DFT results

Within r²SCAN, an In atom (neighbours O at 2.08, 2.15, 2.17, 2.35 and 2.46 Å; nearest metal Ga at 2.96 Å; 2.09 Å from the defect) with the most spin in its sphere at an O vacancy (charge +1; the missing O was bonded to 2 In, 1 Ga and 1 Zn; nearest metals Ga at 2.1 Å, In at 2.1 Å, Zn at 2.6 Å, In at 2.6 Å and Zn at 3.5 Å) in underdense amorphous InGaZnO4 of density 4.75 g/cm³ (remark: not checked against measurements; a learned potential made the glass; this method's Ga and In couplings were 30 to 70% too small in two measured radicals; the isotropic part lacks core polarization; this form is never the stable one in HSE06) is found to have a ¹¹⁵In Fermi contact hyperfine coupling of 2007 MHz, a weakest principal hyperfine coupling to the indium-115 nucleus of 1964 MHz, a ¹¹⁵In HFCC (intermediate-magnitude principal component) of 1968 MHz and a ¹¹⁵In A-tensor principal value (largest by absolute value) of 2091 MHz.